A substitutional Cu impurity at the Y site in cubic yttrium oxide (Ia$\bar{3}$) (charge 0, spin 1, on the Y site with 6 O at a mean 2.28 Å, about S6 symmetry) was studied in DD-PBE0 on HSE06 geometries, where its total spin population on the Cu atoms equals 0.99 electrons, its total spin population on the O atoms equals 1.00 electrons and its total spin population on the Y atoms equals 0.01 electrons.

Within r²SCAN on HSE06 geometries, the Cu-In pair (Cu$_{\mathrm{Zn}}$–In$_{\mathrm{Zn}}$) in wurtzite zinc oxide (P6$_{3}$mc) (charge +1, spin 1/2, about C1 symmetry) is found to have a total spin population on the Cu atoms of 0.68 electrons, a total spin population on the In atoms of 0.00 electrons, a total spin population on the O atoms of 0.30 electrons and a total spin population on the Zn atoms of 0.02 electrons.